Simulation summary

| crystal | space group | system | theory | m_Fe at the TS [Bohr magnetons] |
|---|---|---|---|---|
| RuTi | Pm-3m, No. 221 | Fe diffusion via vacancies, on the Ru sublattice, in a pair with one Ru vacancy | RPBE on r²SCAN geometries | 0 |